Computed values

PBE+D3(BJ) gives TaMo3S8 (space group P-6m2) (+4.5% biaxial strain in the (0001) plane, other dimensions held) an average nearest-neighbor distance of 2.453 Å, a shortest Mo–neighbor distance in the first coordination shell of 2.444 Å and a largest Mo–ligand distance in the first coordination shell of 2.446 Å.
GGA-PBEsol gives a 2D slab of CdGeBr6 an average nearest-neighbor distance of 2.527 Å, a distance between the outermost atomic planes of 2.955 Å, a unit-cell parameter a of 6.661 Å and a mean bond length between the Br site and its 2 nearest neighbours of 2.621 Å.
GGA-PBEsol predicts that ordered Hf0.5Zr0.5SiO4 (space group I-4m2) (-2.4% strain along the [100] axis, no transverse cell relaxation) has an average nearest-neighbor distance of 1.697 Å, a shortest O–neighbor distance in the first coordination shell of 1.622 Å and a largest O–ligand distance in the first coordination shell of 1.625 Å.
GGA-PBEsol gives CoNi3Al4 (space group R-3m) (+3% biaxial strain in the (0001) plane, other dimensions held) an average nearest-neighbor distance of 2.458 Å, a shortest Co–neighbor distance in the first coordination shell of 2.467 Å and a largest Co–ligand distance in the first coordination shell of 2.534 Å.